Compound & Symmetry & measured & Method & Theoretical energy band gap [eV] \\
\hline
CsHS$_2$O$_7$ & P-1, no. 2 & - & r2SCAN & 6.31 \\
Tl$_3$SeCl & Cmcm, no. 63 & - & HSE06 & 0.51 \\
TlNbOF$_4$ & C2, no. 5 & - & r2SCAN+rVV10 & 4.31 \\
Ba4Ag3Si20 & Pm-3n & - & r2SCAN & 0.00 \\
stannite-type Cu$_2$CdSiTe$_4$ & - & - & HSE06 & 1.32 \\
layered monoclinic germanium(IV) sulfide & - & GeS2 (phase not stated): band gap = 3.4 eV & HSE06 & 3.47 \\
KSbTe2 & R-3m & - & HSE06 & 1.21 \\
MgGaF$_3$ & Pm-3m, no. 221 & - & HSE06 & 4.90 \\